Task: estimate the DD-PBE0 on HSE06 geometries result for B at an interstitial site (B_{i}) in 4H-SiC (4H polytype, charge 0, spin 1/2, about Cs symmetry, nucleus: C with 4 Si at 1.88 to 1.91 Å, 2.99 Å from the atom with the most spin) (remark: this charge is never the stable one).
Answer: isotropic ¹³C hyperfine coupling a 11.7 MHz, axial ¹³C hyperfine coupling b (A∥ = a + 2b) 0.91 MHz and net spin on the atom (in its Voronoi cell) 0.009 electrons